Simulation summary

With r2SCAN, we obtain for CsGaBP2O8(OH) (P21/c) a boron electric field gradient (Vzz) of -0.24 ×10²¹ V/m², an asymmetry parameter η of the B EFG tensor of 0.22, an unsigned quadrupole coupling constant (QCC) of B of 0.231 MHz and a maximum boron nuclear quadrupole resonance (NQR) frequency of 0.116 MHz.

Calculations on monoclinic Ba2BiTaO6 with r2SCAN yield a barium electric field gradient (Vzz) of -5.28 ×10²¹ V/m², an asymmetry parameter η of the Ba EFG tensor of 0.69, an unsigned quadrupole coupling constant (QCC) of Ba of 30.1 MHz, a maximum barium nuclear quadrupole resonance (NQR) frequency of 16.2 MHz, a bismuth electric field gradient (Vzz) of -0.73 ×10²¹ V/m² and an asymmetry parameter η of the Bi EFG tensor of 0.98.

With r²SCAN+U, we obtain for iron(III) phosphite (P63/m) an iron electric field gradient (Vzz) of 0.85 ×10²¹ V/m², an asymmetry parameter η of the Fe EFG tensor of 0.00, a hydrogen electric field gradient (Vzz) of 1.77 ×10²¹ V/m², an asymmetry parameter η of the H EFG tensor of 0.01, an unsigned quadrupole coupling constant (QCC) of H of 0.123 MHz and a maximum hydrogen nuclear quadrupole resonance (NQR) frequency of 0.092 MHz.

Calculations on Ca2NiPt3As4 (P-4m2) with r2SCAN yield a calcium electric field gradient (Vzz) of 0.54 ×10²¹ V/m², an asymmetry parameter η of the Ca EFG tensor of 0.51, an unsigned quadrupole coupling constant (QCC) of Ca of 0.535 MHz, a maximum calcium nuclear quadrupole resonance (NQR) frequency of 0.112 MHz, a nickel electric field gradient (Vzz) of -0.36 ×10²¹ V/m² and an asymmetry parameter η of the Ni EFG tensor of 0.00.

With r²SCAN+rVV10, we obtain for RbKHg2Br6 (R3) a rubidium electric field gradient (Vzz) of 2.28 ×10²¹ V/m², an asymmetry parameter η of the Rb EFG tensor of 0.00, an unsigned quadrupole coupling constant (QCC) of Rb of 7.35 MHz, a maximum rubidium nuclear quadrupole resonance (NQR) frequency of 3.67 MHz, a potassium electric field gradient (Vzz) of 0.90 ×10²¹ V/m² and an asymmetry parameter η of the K EFG tensor of 0.00.

Calculations on Ba2GaRuO6 (Fm-3m) with r2SCAN yield a barium electric field gradient (Vzz) of 0.25 ×10²¹ V/m², an asymmetry parameter η of the Ba EFG tensor of 0.00, an unsigned quadrupole coupling constant (QCC) of Ba of 1.45 MHz, a maximum barium nuclear quadrupole resonance (NQR) frequency of 0.727 MHz, a gallium electric field gradient (Vzz) of -0.013 ×10²¹ V/m² and an asymmetry parameter η of the Ga EFG tensor of 0.00.

Calculations on Sc6GeTe2Se3 (C2/m) with r2SCAN yield a germanium electric field gradient (Vzz) of -1.28 ×10²¹ V/m², an asymmetry parameter η of the Ge EFG tensor of 0.08, an unsigned quadrupole coupling constant (QCC) of Ge of 6.09 MHz, a maximum germanium nuclear quadrupole resonance (NQR) frequency of 1.01 MHz, a tellurium electric field gradient (Vzz) of 0.73 ×10²¹ V/m² and an asymmetry parameter η of the Te EFG tensor of 0.55.

Calculations on Ba3Sc2(PO4)4 (P21/c) with r2SCAN yield a scandium electric field gradient (Vzz) of 0.89 ×10²¹ V/m², an asymmetry parameter η of the Sc EFG tensor of 0.87, an unsigned quadrupole coupling constant (QCC) of Sc of 4.75 MHz and a maximum scandium nuclear quadrupole resonance (NQR) frequency of 0.935 MHz.

Calculations on Cu2ZnInSe4 (I-42m) with r2SCAN yield a selenium electric field gradient (Vzz) of 10.5 ×10²¹ V/m² and an asymmetry parameter η of the Se EFG tensor of 0.42.

Calculations on RbCaFe2Br8 (P-1) with r²SCAN+U+rVV10 yield a rubidium electric field gradient (Vzz) of -0.85 ×10²¹ V/m², an asymmetry parameter η of the Rb EFG tensor of 0.87, an unsigned quadrupole coupling constant (QCC) of Rb of 2.76 MHz and a maximum rubidium nuclear quadrupole resonance (NQR) frequency of 1.54 MHz.

Calculations on Ti4NbRu5 (P4/mmm) with r2SCAN yield a niobium electric field gradient (Vzz) of 2.02 ×10²¹ V/m², an asymmetry parameter η of the Nb EFG tensor of 0.00, an unsigned quadrupole coupling constant (QCC) of Nb of 15.6 MHz and a maximum niobium nuclear quadrupole resonance (NQR) frequency of 2.60 MHz.

Calculations on Sc5FeZn4 (P4/mmm) with r2SCAN yield an iron electric field gradient (Vzz) of 1.10 ×10²¹ V/m² and an asymmetry parameter η of the Fe EFG tensor of 0.00.